Simulation summary

Ca3Pd7Ag2 (C2/m), neutral Ca vacancy (16-fold site), 36-atom cell, from the pure elements by PET-OMat-S (machine-learned potential) -> energy of formation 3.02 eV
Bi-Pd compound Bi2Pd (Fm-3m), neutral V_Bi defect, palladium-rich, 24 atoms/cell by PBEsol (remark: doubtful) -> energy of formation 1.05 eV
SrMnTeO6 (P312), neutral Sr_i defect, pure-element reservoirs, 27-atom supercell by r²SCAN+rVV10 -> energy of formation -2.44 eV
calcium zinc fluoride (CaZn3F8) (Cm), neutral V_F defect (site 4 of 8), pure-element reservoirs, 36-atom supercell by PBEsol -> energy of formation 5.25 eV
barium palladium nitride (BaPdN) (P42/mmc), neutral V_N defect, pure-element reservoirs, 24-atom supercell by mBEEF (remark: doubtful: it includes the strain energy of another functional's geometry) -> energy of formation 1.66 eV
hafnium indium nitride (Hf4InN3) (P63/mmc), neutral H_i defect, pure-element reservoirs, 48-atom supercell by r²SCAN+SOC (remark: doubtful: it includes the strain energy of another functional's geometry) -> energy of formation 0.21 eV
KTcCl3 (Cc), neutral Cl interstitial, 40-atom cell, from the pure elements by r2SCAN -> energy of formation -0.56 eV
tantalum bismuth oxide (TaBi6O12) (R-3), neutral Bi_i defect, pure-element reservoirs, 38-atom supercell by r2SCAN (remark: doubtful: the reference from which the result counts may be unsound) -> energy of formation 1.40 eV
cesium lead chloride (CsPb2Cl5) (Immm), neutral V_Cs defect, pure-element reservoirs, 32-atom supercell by SCAN+rVV10 (remark: doubtful: it includes the strain energy of another functional's geometry) -> energy of formation 5.65 eV
Rh-Ga compound Rh2Ga5 (P-1), neutral V_Ga defect (12-fold site), rhodium-rich, 28 atoms/cell by PBEsol -> energy of formation 0.57 eV
iron cobalt germanide (FeCo14Ge) (P4/mmm), neutral Ge_Co defect (site 3 of 5), pure-element reservoirs, 32-atom supercell by r2SCAN -> energy of formation 0.28 eV
magnesium zinc oxide (MgZn7O8) (C2), neutral V_Zn defect (site 2 of 4), pure-element reservoirs, 32-atom supercell by SevenNet-l3i5 (machine-learned potential) -> energy of formation 5.25 eV